crystal & symmetry & system & functional & remark & result \\
\hline
LiMg14BiO16 & P4/mmm & +2% biaxial strain in the (001) plane & DFT (PBEsol) & - & strain normal to the (001) plane -1.231 % \\
Cu2InAlO4 & P2/m & - & DFT (PBEsol) & doubtful & mean electronic relative permittivity 5.496; long-wavelength refractive index (mean over directions) 2.344 \\
rhombohedral GeSi₃ & #160 & - & PET-MAD-S 1.6 (machine-learned potential) & - & volume 21 Å³/atom \\
trigonal Ge₃Si₅ & #156 & -1% equibiaxial strain in (0001) & Tersoff (force field) & - & volume 21 Å³/atom \\
LiCaP & P-62m & -1% biaxial strain in the (0001) plane & DFT-LDA & - & hole mass (harmonic mean over directions) 0.306 m_e \\
K2SeBr6 & Fm-3m & -0.5% biaxial strain in the (001) plane & GLLB-SC & - & theoretical smallest direct gap 3.154 eV \\
cubic AgCu₂Al & #216 & - & r2SCAN meta-GGA & - & formation energy -0.1 eV/atom \\
orthorhombic Si₂N₂O (disilicon dinitride oxide) & #36 & uniaxial strain ∥ [100]: +2% & DFT-LDA & - & electron effective mass 0.63 m_e \\
tetragonal YSi₂NbO₈ & #119 & - & MACE-MPA-0+D3(BJ) (machine-learned potential) & - & bulk modulus 195 GPa \\
tetragonal GaZn₂ & #139 & - & MACE-MPA-0 (machine-learned potential) & - & volume 17 Å³/atom \\
tetragonal Pd₂InSn & #123 & - & PET-OMat-S (machine-learned potential) & - & bulk modulus 100 GPa \\
rhombohedral Sc₃In₂GaN₆ & #146 & - & DFT (PBE) & without LO-TO splitting & highest zone-center phonon 599 cm-1 \\